| Compound | Space group | Case | Method | Remark | Surface energy [J/m2] |
|---|---|---|---|---|---|
| (110) chalcopyrite-type CuPN₂ surface | - | 6.2 Å thick | DFT (LDA) | - | 1.95 |
| (110) SnInAu surface | C2/m, No. 12 | 10.7 Å thick | DFT (LDA) | doubtful: it includes the strain energy of another functional's geometry | 0.76 |
| (001) barium monosilicide surface | Cmcm, No. 63 | 12.5 Å thick | DFT-PBE | - | 0.48 |
| theta-CuGa2 | P4/mmm | (001) surface, 5.8 Å film | PET-OMat-S (machine-learned potential) | - | 0.76 |
| (100) GeSc₂Se₂Te₂ surface | Imm2, No. 44 | 14.0 Å thick | PET-OMAD-S+D3(BJ) (machine-learned potential) | - | 0.58 |
| Sb4Te5Se | Cm | (010) surface, 4.2 Å film | DFT (LDA) | doubtful: it includes the strain energy of another functional's geometry | 0.41 |
| (100) hafnium titanate surface | C2, No. 5 | 9.7 Å thick | CHGNet 0.3.0 (machine-learned potential) | - | 0.84 |
| (112̄0) wurtzite indium nitride surface | P6₃mc, No. 186 | 7.1 Å thick | DFT-PBE | doubtful: it includes the strain energy of another functional's geometry | 1.29 |
| (010) NiPtSi₂ surface | Pmc2₁, No. 26 | 11.7 Å thick | PET-OMAD-S (machine-learned potential) | - | 2.21 |
| (001) AlAg surface | I4₁/amd, No. 141 | 6.3 Å thick | EAM (force field) | - | 0.99 |
| TiPdGe | P-62m | (10-10) surface, 7.6 Å film | PET-OMAD-S (machine-learned potential) | - | 1.72 |
| (001) anatase hafnium oxide surface | I4₁/amd, No. 141 | 13.2 Å thick | DFT-PBE | - | 1.24 |
| HfTiS4 | Cmmm | (010) surface, 12.6 Å film | DFT-r2SCAN | - | 0.38 |
| Sc2AlInN4 | Cm | (010) surface, 4.7 Å film | DFT-PBEsol | - | 2.36 |
| (101̄0) platinum ditelluride surface | P3̄m1, No. 164 | 7.0 Å thick | MACE-MPA-0 (machine-learned potential) | - | 0.41 |
| SrCu2O3 | Cmmm | (100) surface, 4.0 Å film | CHGNet 0.3.0 (machine-learned potential) | - | 0.66 |